Within r²SCAN+rVV10, K3C4S [R-3m] is found to have a reflectance contrast between polarisations at 1064 nm of 72 points.